Calculated properties

| Formula | Symmetry | System | Theory | Computed band-gap energy [eV] | expt. |
|---|---|---|---|---|---|
| VPtTe4 | P2/m | (001)-plane biaxial strain: +2% | PBE+D3(BJ) | 0.00 | - |
| ordered ZnSe0.5Te0.5 | P3m1 | +4.5% shear, axes [1-100] and [0001] | GLLB-SC | 1.09 | unstrained ZnSe0.5Te0.5 (alloy, F-43m): band gap = 2.3 eV |